At the DFT (r2SCAN) level, β-zinc tetraborate shows a Pugh's ductility index (B/G) of 1.73, a longitudinal sound velocity vL of 10.2 km s⁻¹, a shear wave velocity of 5.83 km s⁻¹, an average sound speed v_avg of 6.47 km s⁻¹, a Debye temperature of 983 K and a minimum lattice thermal conductivity of 3.2 W m-1 K-1. According to r²SCAN+rVV10, Nd3Au3Bi4 (I-43d) has a Pugh's ductility index (B/G) of 1.96, a longitudinal sound velocity vL of 3.37 km s⁻¹, a shear wave velocity of 1.86 km s⁻¹, an average sound speed v_avg of 2.07 km s⁻¹, a Debye temperature of 206 K and a minimum lattice thermal conductivity of 0.44 W m-1 K-1.